## Ba6MgPbO2 in Fm-3m
r²SCAN results
density of states N(E) averaged over approximately EF ± 0.4 eV: 0.662 states/eV per atom
GH: 15.51 GPa
VRH-averaged elastic modulus E: 40.24 GPa
Poisson's ratio (Voigt–Reuss–Hill average): 0.297
aggregate compressional wave velocity VP: 3.177 km/s
isotropic aggregate VS: 1.707 km/s

## LaZn5Ga2 in Immm, Al substituting for Ga, 1 in 8
HSE results
density of states N(E) averaged over approximately EF ± 0.4 eV: 0.241 states/eV per atom

## Ta2NiAl3 in R-3m
LDA (VWN) results
density of states N(E) averaged over approximately EF ± 0.4 eV: 0.572 states/eV per atom

## Hf1 Mg1 Pd2 in P6_3/mmc, neutral hafnium-on-magnesium antisite defect, 32-atom simulation cell
optB86b-vdW results
density of states N(E) averaged over approximately EF ± 0.4 eV: 0.613 states/eV per atom

## Al1 Fe4 W1 in F-43m, neutral aluminum-on-tungsten antisite defect, 24-atom simulation cell
SCAN results
density of states N(E) averaged over approximately EF ± 0.4 eV: 0.620 states/eV per atom
spin polarization near EF: -4.41 %
total spin moment per cell: 30.33 μB
largest local spin magnetic moment μ_spin: 2.121 μB

## Ta2N in P-31m, Cd substituting for Ta, 1 in 18
HLE17 results
density of states N(E) averaged over approximately EF ± 0.4 eV: 0.382 states/eV per atom

## delafossite PtCoO2, substitutional tungsten on the platinum site, substituted fraction x = 1/7
r²SCAN results
density of states N(E) averaged over approximately EF ± 0.4 eV: 0.257 states/eV per atom
spin polarization near EF: 39.55 %
total spin moment per cell: 2.291 μB

## CaLaAgSi3 in Fmmm
BEEF-vdW results
density of states N(E) averaged over approximately EF ± 0.4 eV: 0.388 states/eV per atom

## Nb9 Ni2 Pt16 in C2/m, middle dopant–dopant configuration
GGA-PBEsol results
density of states N(E) averaged over approximately EF ± 0.4 eV: 0.580 states/eV per atom
pair association energy (negative favors association): -0.048 eV

## Hf2 S4 Se2 Ta1 in P-3m1, substitutional phosphorus on the sulfur site (site 2 of 2), substituted fraction x = 1/16
r2SCAN+D3(BJ) results
density of states N(E) averaged over approximately EF ± 0.4 eV: 0.253 states/eV per atom

## Cu1 In3 La3 Pd2 in P31m
HSE results
density of states N(E) averaged over approximately EF ± 0.4 eV: 0.509 states/eV per atom

## 4Ha-NbSe2, substitutional tungsten on the niobium site (site 3 of 3), substituted fraction x = 1/12
HSE06+D3(BJ) results
density of states N(E) averaged over approximately EF ± 0.4 eV: 0.568 states/eV per atom